DFT results

Ba3Sb2O [Pbam]
functional: hybrid DFT (HSE06)
calculated direct band gap: 1.04 eV
calculated fundamental gap including spin–orbit effects: 0.89 eV
calculated SOC-corrected minimum direct gap: 1.00 eV

Mn5As [C2/m]
functional: DFT (r2SCAN)
Mn 3d partial density of states at the Fermi level per eV per Mn atom: 0.56
As 4s partial density of states at the Fermi level per eV per As atom: 0.009
As 4p partial density of states at the Fermi level per eV per As atom: 0.12

CrNiRh₂ [Pmmm]
functional: DFT (r2SCAN)
interband part of Im ε(ω) at a photon energy of 3 eV: 21
interband part of Im ε(ω) at a photon energy of 5 eV: 6.0

Zr₃C₂ [P-3m1]
functional: DFT (r2SCAN)
normalized volume derivative of the magnetic moment, (V/M)(dM/dV): 2.77
B: 144 GPa

Ba₄RhNBr₂ [P2/m]
functional: r²SCAN+rVV10 shifted to the HSE06 gap
refractive index for 589 nm light polarised parallel to the b-axis: 2.90
refractive index at 589 nm at 31° to the c axis: 2.94
refractive index at 589 nm in a direction 13° from the a axis: 3.52

Cu₂AuCl₆ [C2/c]
functional: r²SCAN+U+rVV10
mean atomic volume: 22.8 Å³ per atom

CaIr2Sb2 [P4/nmm]
functional: DFT (r2SCAN)
electric field gradient (EFG) Vzz at calcium nuclei: 0.75 ×10²¹ V/m²
EFG asymmetry parameter η at the Ca site: 0.00
magnitude of the Ca quadrupole coupling constant: 0.740 MHz
highest-frequency Ca NQR line: 0.159 MHz

K₂Sc₂ZrS₆ [C2/m]
functional: r²SCAN+rVV10
a-axis hole mass mh,a: 0.46 m_0
hole effective mass along the b axis: 0.47 m_0
out-of-plane hole effective mass (⊥ ab): 17 m_0